Simulation summary

crystal & symmetry & system & method & remark & result \\
\hline
CoNi$_3$Nb$_2$ & R$\bar{3}$m, #166 & - & HSE03 & - & density of states within about 0.2 eV of the Fermi level 1.198 states/eV per atom \\
Hf$_2$S & P6$_3$/mmc, #194 & under biaxial strain of +1.5% in the (0001) plane, other dimensions fixed & HSE06 hybrid DFT & without LO-TO splitting & top optical phonon 312 cm⁻¹ \\
AlAgO$_2$ & I$\bar{4}$2d, #122 & - & LDA (VWN) & doubtful: it includes the strain energy of another functional's geometry & energy relative to the R-3m structure 179.7 meV/atom \\
Rh$_2$FeSc$_3$ & P4/mmm, #123 & - & PET-OMat-S (machine-learned potential) & - & lowest optical phonon at the zone centre (negative if imaginary) 85.07 cm⁻¹ \\